Calculated properties

Sr5LaTe6 (C2/m) / r²SCAN+rVV10 / occupied Te 5p band center relative to the Fermi level: -3.72 eV